Calculated properties

Task: estimate the ωB97X-D3(BJ) result for gaseous Mo(PF3)5⁺ (doublet, cation of: pentakis(trifluorophosphine)molybdenum).
Answer: shortest centre–ligand Mo–P bond distance 2.316 Å, largest Mo–P separation between centre and ligand 2.425 Å, smallest phosphorus–molybdenum–phosphorus angle 85 ° and widest P–Mo–P angle 179 °

Q: What does ωB97X-D3(BJ) give for gaseous Mo(PF3)5 (name: pentakis(trifluorophosphine)molybdenum)?
A: The shortest centre–ligand Mo–P bond distance is 2.215 Å, the largest Mo–P separation between centre and ligand is 2.330 Å, the smallest phosphorus–molybdenum–phosphorus angle is 88 ° and the widest P–Mo–P angle is 179 °.

Task: estimate the ωB97X-D3(BJ) result for gaseous Mo(PF3)4⁺ (doublet, cation of: tetrakis(trifluorophosphine)molybdenum).
Answer: shortest centre–ligand Mo–P bond distance 2.299 Å, largest Mo–P separation between centre and ligand 2.392 Å, smallest phosphorus–molybdenum–phosphorus angle 86 ° and widest P–Mo–P angle 179 °

Q: What does ωB97X-D3(BJ) give for gaseous Mo(PF3)3⁺ (doublet, cation of: tris(trifluorophosphine)molybdenum)?
A: The shortest centre–ligand Mo–P bond distance is 2.266 Å, the largest Mo–P separation between centre and ligand is 2.293 Å, the smallest phosphorus–molybdenum–phosphorus angle is 84 ° and the widest P–Mo–P angle is 93 °.